Computed values

orthorhombic Hf0.5Zr0.5O2(100) on amorphous SiO2, O atom (bonded to 2 Si at 1.62 to 1.63 Å with an angle of 143°; 5.2 Å from the defect's centre; 4.5 Å into the amorphous SiO2 from the other interface) at an O vacancy (charge 0; 4.6 Å into the amorphous SiO2 from the interface) in a stack by r2SCAN ΔSCF on HSE06 geometries (remark: atoms' shifts narrowly missed their lab check; one small model of the interface; the alloy is an ordered stand-in; includes this model's interface dipole) => core-level O 1s binding-energy shift (relative to the mean line inside the orthorhombic Hf0.5Zr0.5O2 without the defect) 1.77 eV
amorphous In-Zn oxide (In:Zn = 2:1), O atom (neighbours Zn at 2.06 Å (which has 4 O), In at 2.12 Å (5 O), In at 2.16 Å (5 O), In at 2.52 Å (6 O); 1.9 Å from the defect) at an O vacancy (charge +2; the missing O was bonded to 3 In; nearest metals In at 1.9 Å, In at 2.2 Å, In at 2.5 Å, In at 3.0 Å and In at 3.2 Å) by HSE06 ΔSCF on r2SCAN geometries (remark: not checked against measurements; a learned potential made the glass; without the cell's charged background, about 0.2 eV higher per unit of positive charge) => core-level O 1s binding-energy shift (relative to its element's mean in the defect-free film) 0.16 eV
bilayer of a-HfO2 on top of a-InGa3Zn2O8, O atom (bonded to 1 H at 0.96 Å, 1 Zn at 1.99 Å, 1 In at 2.17 Å and 1 Hf at 2.36 Å; bonded to the added H; 0.1 Å into the amorphous InGa3Zn2O8 from the interface) at a Ga vacancy with added 2 H (charge +2; spin moment 1 μB; 2.3 Å into the amorphous InGa3Zn2O8 from the interface) in a stack by PBEsol ΔSCF on HSE06 geometries (remark: atoms' shifts narrowly missed their lab check; one small model of the interface; the mean of any spin-split line; includes a wider rearrangement of the stack; an unsure alignment; atoms move off their sites; the passivant doesn't stay bonded at the defect) => core-level O 1s binding-energy shift (relative to the same atom without the defect) 2.18 eV
Al2O3 on GaN(0001), O atom (bonded to 3 Al at 1.77 to 1.99 Å; 2.5 Å from the defect's centre; 4.2 Å into the amorphous Al2O3 from the interface at the N face (000-1) of GaN) at interstitial H (charge -1; 4.2 Å into the amorphous Al2O3 from the interface at the Ga face (0001) of GaN) in a stack by PBEsol ΔSCF on HSE06 geometries (remark: atoms' shifts narrowly missed their lab check; one small model of the interface; the glass has partly ordered) => core-level O 1s binding-energy shift (relative to the mean line inside the amorphous Al2O3 without the defect) -1.01 eV, initial-state part of the O 1s shift (relative to the mean line inside the amorphous Al2O3 without the defect) -0.80 eV, final-state (screening) part of the O 1s shift (relative to the mean line inside the amorphous Al2O3 without the defect) -0.21 eV
monoclinic gallium oxide, indium–lithium defect pair (In_{Ga}–Li_{Ga}), charge -2, on the Ga site with 6 O at 1.94 to 2.07 Å, atom: O with 2 Ga at 1.81 to 1.97 Å, 1 Li at 2.10 Å and 1 In at 2.13 Å, 2.1 Å from the defect by PBEsol ΔSCF on r2SCAN geometries (remark: such values missed their lab check) => core-level O 1s binding-energy shift (relative to the same site in the perfect crystal) -1.33 eV, core-level O 1s binding-energy shift (relative to the mean over O's sites in the perfect crystal) -1.22 eV
hafnon (hafnium silicate), silicon–yttrium defect pair (Si_{Hf}–Y_{Hf}), charge -1, atom: O with 2 Si at 1.63 to 1.72 Å and 1 Y at 2.25 Å, 1.7 Å from the defect by HSE06 ΔSCF on r2SCAN geometries (remark: such values missed their lab check) => core-level O 1s binding-energy shift (relative to the perfect crystal) 0.70 eV
amorphous In-Ga-Zn oxide (In:Ga:Zn = 1:3:6), O atom (neighbours Zn at 1.95 Å (which has 4 O), In at 2.11 Å (6 O), In at 2.13 Å (5 O)), defect-free, quenched sample 7 by LAK ΔSCF on r2SCAN geometries (remark: not checked against measurements; a learned potential made the glass) => core-level O 1s binding-energy shift (relative to its element's mean in the defect-free film) -1.22 eV
amorphous InGaZnO4 with 6.9 OH per nm², O atom (in C5H14NOSn; bonded to H and Sn; donating an H bond to O) of the adsorbed product of the step O-Sn(iPr)(NMe2)2* + H2O → O-Sn(iPr)(NMe2)(OH)* + HNMe2 (earlier: Sn(iPr)(NMe2)3 binds at O-H and loses NMe2 as HNMe2), coverage 0.86 per nm² by PBEsol ΔSCF on r2SCAN+rVV10 geometries (remark: not checked against measurements; one small patch, and a learned potential made the glass; the surface is metastable, as it has a lower form; the product may have lower forms) => core-level O 1s binding-energy shift (relative to O bonded to 2 H in gaseous H2O) -4.38 eV
amorphous HfO2 on amorphous In3GaZn2O8, added O atom (bonded to 3 Hf at 2.08 to 2.27 Å; 2.7 Å into the amorphous HfO2 from the interface) at interstitial O (charge -2; 2.7 Å into the amorphous HfO2 from the interface) in a stack by r2SCAN ΔSCF on HSE06 geometries (remark: atoms' shifts narrowly missed their lab check; one small model of the interface; includes a wider rearrangement of the stack; atoms move off their sites) => core-level O 1s binding-energy shift (relative to the mean line inside the amorphous HfO2 without the defect) -0.50 eV
nitrided SiO2 on the 4H-SiC{0001} faces, O atom (bonded to 2 Si at 1.59 to 1.60 Å with an angle of 138°; 4.8 Å from the defect's centre; 5.1 Å into the amorphous SiO2 from the interface at the Si face (0001) of 4H-SiC) at an O vacancy (charge 0; 2.3 Å into the amorphous SiO2 from the interface at the C face (000-1) of 4H-SiC) in a stack by PBEsol ΔSCF on HSE06 geometries (remark: atoms' shifts narrowly missed their lab check; one small model of the interface) => core-level O 1s binding-energy shift (relative to the mean line inside the amorphous SiO2 without the defect) -0.20 eV, initial-state part of the O 1s shift (relative to the mean line inside the amorphous SiO2 without the defect) -0.23 eV, final-state (screening) part of the O 1s shift (relative to the mean line inside the amorphous SiO2 without the defect) 0.03 eV
AlN(0001), with three F for every four top Al atoms, O atom (bonded to C, and to Al of the surface) of intact adsorbed acetic acid, coverage 1.00 per nm² by PBEsol ΔSCF on r2SCAN+rVV10 geometries (remark: not checked against measurements; the slab has an unscreened polarization field; a bond of the surface opens) => core-level O 1s binding-energy shift (relative to O bonded to C in gaseous AcOH) 1.77 eV
(001)Si/SiO2 structure (model no. 3), O atom (bonded to 2 Si at 1.62 to 1.64 Å with an angle of 144°; 4.1 Å from the defect's centre; 0.6 Å into the amorphous SiO2 from the interface) at a Si vacancy with added H (charge 0; spin moment 1 μB; 3.0 Å into the Si from the interface) in a stack by r2SCAN ΔSCF on HSE06 geometries (remark: atoms' shifts narrowly missed their lab check; one small model of the interface; the mean of any spin-split line; atoms move off their sites) => core-level O 1s binding-energy shift (relative to the same atom without the defect) 0.02 eV
amorphous In-Ga-Zn-O (In:Ga:Zn = 2:1:2), O atom (of a hydroxyl; neighbours Zn at 2.07 Å (which has 4 O), In at 2.27 Å (6 O), In at 2.37 Å (6 O); H at 0.970 Å; 0.97 Å from the defect) at interstitial H (charge +1; as a hydroxyl; nearest metals Zn at 2.4 Å, In at 2.7 Å, In at 2.7 Å, In at 2.8 Å and Zn at 2.9 Å) by r2SCAN ΔSCF (remark: a learned potential made the glass; without the cell's charged background, about 0.2 eV higher per unit of positive charge) => core-level O 1s binding-energy shift (relative to its element's mean in the defect-free film) 1.62 eV
amorphous In-Ga-Zn-O (In:Ga:Zn = 2:1:1), O atom (of a hydroxyl; neighbours Zn at 2.02 Å (which has 4 O), In at 2.11 Å (6 O); H at 0.973 Å; 0.97 Å from the defect) at interstitial H (charge -1; as a hydroxyl; nearest metals Zn at 2.6 Å, Ga at 2.7 Å, In at 2.7 Å, In at 2.7 Å and Zn at 3.1 Å) by r2SCAN ΔSCF (remark: a learned potential made the glass; it may ionize in a larger cell; metals trap two of the electrons, and in HSE06 such forms are almost never as stable as charge +1; without the cell's charged background, about 0.2 eV higher per unit of positive charge) => core-level O 1s binding-energy shift (relative to its element's mean in the defect-free film) 0.60 eV
clean monoclinic ZrO2(001) surface, O atom (in C5H7O2; bonded to C, and to 2 Zr of the surface) of reacted acetylacetone (enol) (split into C5H7O2 (on Zr) and H (on O)), at a coverage of 0.93/nm² by PBEsol ΔSCF on r2SCAN+rVV10 geometries (remark: not checked against measurements; the surface is metastable, as it has a lower form; other products may be lower) => core-level O 1s binding-energy shift (relative to O bonded to C in gaseous Hacac) 0.68 eV
diamond(111) slab whose top C atoms each bear a single H, O atom (in OH; bonded to H, and to C of the surface) of reacted atomic O (turned into OH (with H from the slab, on C)), at a coverage of 1.14/nm² by PBEsol ΔSCF on r2SCAN+rVV10 geometries (remark: not checked against measurements; other products may be lower) => core-level O 1s binding-energy shift (relative to O bonded to 2 H in gaseous H2O) -3.39 eV
bilayer of a-HfO2 on top of a-Al2O3, O atom (bonded to 3 Hf at 2.06 to 2.12 Å; 1.5 Å from the defect's centre; 5.9 Å into the amorphous HfO2 from the other interface) at interstitial H (charge +1; 4.7 Å into the amorphous HfO2 from the interface) in a stack by PBEsol ΔSCF on HSE06 geometries (remark: atoms' shifts narrowly missed their lab check; one small model of the interface) => core-level O 1s binding-energy shift (relative to the same atom without the defect) 0.44 eV, initial-state part of the O 1s shift (relative to the same atom without the defect) 0.40 eV, final-state (screening) part of the O 1s shift (relative to the same atom without the defect) 0.04 eV
amorphous In-Ga-Zn-O (In:Ga:Zn = 3:2:1), O atom (neighbours Ga at 1.81 Å (which has 4 O), Zn at 2.00 Å (4 O), In at 2.08 Å (5 O); 2.46 Å from the defect) at an O vacancy (charge +2; the missing O was bonded to 1 In, 1 Ga and 1 Zn; nearest metals In at 2.2 Å, Ga at 2.5 Å, Zn at 2.7 Å, Zn at 2.7 Å and In at 3.5 Å) by LAK ΔSCF on r2SCAN geometries (remark: not checked against measurements; a learned potential made the glass; without the cell's charged background, about 0.2 eV higher per unit of positive charge) => core-level O 1s binding-energy shift (relative to its element's mean in the defect-free film) 0.41 eV
amorphous indium zinc oxide with an atomic In:Zn ratio of 1:5, O atom (neighbours Zn at 1.89 Å (which has 4 O), Zn at 1.96 Å (4 O), Zn at 2.07 Å (5 O), In at 2.24 Å (6 O); 3.65 Å from the defect) at an O vacancy holding one H (charge -1; as H on metal; the missing O was bonded to 2 In and 2 Zn; nearest metals Zn at 1.8 Å, In at 2.3 Å, In at 2.4 Å, Zn at 2.7 Å and Zn at 3.6 Å) by LAK ΔSCF on r2SCAN geometries (remark: not checked against measurements; a learned potential made the glass; it may ionize in a larger cell; metals trap two of the electrons, and in HSE06 such forms are almost never as stable as charge +1; without the cell's charged background, about 0.2 eV higher per unit of positive charge) => core-level O 1s binding-energy shift (relative to its element's mean in the defect-free film) -0.48 eV
bilayer of a-ZrO2 on top of a-Al2O3, O atom (bonded to 3 Zr at 2.02 to 2.65 Å; 5.3 Å from the defect's centre; 5.2 Å into the amorphous ZrO2 from the other interface) at an O vacancy (charge +2; 1.8 Å into the amorphous ZrO2 from the interface) in a stack by HSE06 ΔSCF (remark: atoms' shifts narrowly missed their lab check; one small model of the interface; includes a wider rearrangement of the stack) => core-level O 1s binding-energy shift (relative to the same atom without the defect) 0.54 eV
bare hexagonal La2O3(0001), surface O atom (bonded to 4 La; 0.8 Å below the adsorbate-free surface's top heavy atom) beside reacted HCOOH (split into CHO2 (on La) and H (on O)), coverage 0.83 per nm² by PBEsol ΔSCF on r2SCAN+rVV10 geometries (remark: its lab check passed, but had no case like this; the substrate's O line converged slowly; other products may be lower; a little less sure, as it converged slowly) => core-level O 1s binding-energy shift (relative to the substrate's own line) -0.11 eV
orthorhombic Hf0.5Zr0.5O2 thin film between (111)-oriented TiN electrodes, with 5.6 additional oxygen atoms per square nanometer, O atom (bonded to 1 Mg at 2.09 Å, 2 Zr at 2.12 to 2.22 Å and 1 Hf at 2.12 Å; bonded to the added Mg; 3.8 Å into the orthorhombic Hf0.5Zr0.5O2 from the electrode's outer plane that the polarization points towards) at Mg on Hf's site (3.0 Å into the orthorhombic Hf0.5Zr0.5O2 from the electrode's outer plane that the polarization points towards) in a stack by PBEsol ΔSCF on r2SCAN geometries (remark: atoms' shifts narrowly missed their lab check; one small model of the interface; the oxide has a head-to-head domain wall; the shift's zero is unsure by a few tenths of an eV) => core-level O 1s binding-energy shift (relative to the mean line 3 to 5.5 Å from the metal in the orthorhombic Hf0.5Zr0.5O2 without the defect) -0.05 eV, initial-state part of the O 1s shift (relative to the mean line 3 to 5.5 Å from the metal in the orthorhombic Hf0.5Zr0.5O2 without the defect) -0.09 eV, final-state (screening) part of the O 1s shift (relative to the mean line 3 to 5.5 Å from the metal in the orthorhombic Hf0.5Zr0.5O2 without the defect) 0.04 eV
α-cristobalite SiO2(101) with 4.9 single silanols per nm², O atom (in C4H10GaO3; bonded to H and O; donating an H bond to O) of the adsorbed product of the step O-GaEt2* + O3 → O-GaEt(CH2CH2-OOOH)* (earlier: GaEt3 binds at O-H and loses Et as C2H6), coverage 0.61 per nm² by PBEsol ΔSCF on r2SCAN+rVV10 geometries (remark: not checked against measurements; the product may have lower forms; less sure, as electrons probably drifted into a level that the hole pulls down) => core-level O 1s binding-energy shift (relative to O bonded to O in gaseous O3) -3.20 eV
Si4O5N2 on Si(001), O atom (bonded to 2 Si at 1.61 to 1.67 Å with an angle of 168°; 4.8 Å from the defect's centre; 0.5 Å into the amorphous Si4O5N2 from the interface) at an O vacancy with added H (charge -1; 2.1 Å into the amorphous Si4O5N2 from the interface) in a stack by PBEsol ΔSCF on HSE06 geometries (remark: atoms' shifts narrowly missed their lab check; one small model of the interface) => core-level O 1s binding-energy shift (relative to the mean line inside the amorphous Si4O5N2 without the defect) -1.17 eV, initial-state part of the O 1s shift (relative to the mean line inside the amorphous Si4O5N2 without the defect) -0.30 eV, final-state (screening) part of the O 1s shift (relative to the mean line inside the amorphous Si4O5N2 without the defect) -0.87 eV